PET-OMAD-S+D3(BJ) (machine-learned potential) gives a 2D sheet of 2H-WS2 (4 ML) a cleaving energy of 0.96 J/m2.